First-principles data

DFT-PBEsol gives NbTaSe5 (P4/nmm) an elastic stiffness coefficient c44 of 15.00 GPa, a Voigt-Reuss-Hill Poisson ratio ν_VRH of 0.359, a longitudinal sound velocity v_l (polycrystalline) of 3.465 km/s, a polycrystalline transverse sound velocity of 1.627 km/s and a Debye temperature from elastic constants of 178.4 K.
optB88-vdW gives C26H26S2 (P-1) (2 GPa) a reciprocal of the direction-averaged inverse hole effective mass of 1.451 m₀.
GAM predicts that Hf8Mo (I4/mmm) has an electronic density of states near the Fermi level (within about 0.2 eV) of 1.646 states/eV per atom.
PBEsol+DMFT predicts that hematophanite-type Fe3Pb4O8Br (3 GPa) has a maximum dynamically screened moment of a d shell in the paramagnetic state of 4.672 μB and a largest equal-time local magnetic moment of any d shell of 4.702 μB.
SevenNet-0 (machine-learned potential) predicts that YCaB2S6 (R-3) (remark: without LO-TO splitting) has a highest optical phonon frequency at Γ of 738 cm^-1.
DFT-PBEsol gives CuCo9WTi (R3m) (uniaxial strain ∥ [1-100]: +1.5%, transverse dimensions constant) an electronic density of states near the Fermi level (within about 0.4 eV) of 1.097 states/eV per atom, a spin polarization near E_F of -47.82 %, a largest atomic spin magnetic moment of 1.369 μB, a total energy per atom referenced to zero strain of 2.985 meV per atom and a uniaxial stress σ (positive in tension) of 5.621 GPa.
DFT-PBEsol predicts that Ba3Mg4Zn2Sb6 (P31m) (-2.4% uniaxial strain along [11-20]) has a computed minimum vertical band gap of 0.590 eV.
DFT-PBEsol predicts that LaYbH2O4 (Pm) (-2.4% biaxial strain in the (100) plane, other dimensions held) (remark: 4f levels left out) has a median of the optical transition energies of 9.739 eV, a total energy per atom referenced to zero strain of 11.58 meV per atom and a mean in-plane stress (negative in compression) of -6.625 GPa.